DFT results

## BaSrAu4 (space group P6/mmm), (11-20) surface, 9.5 Å film
DFT-LDA results
remark: doubtful: it includes the strain energy of another functional's geometry
surface energy γ: 0.88 J m-2

## MnV3Cr3Ru (space group Pmmm)
DFT (PBEsol) results
remark: doubtful: the cell and its end members may not have kept one structure
ΔE_mix vs. Pmmm V4Cr3Ru and Pmmm Mn4Cr3Ru: -37.36 meV/atom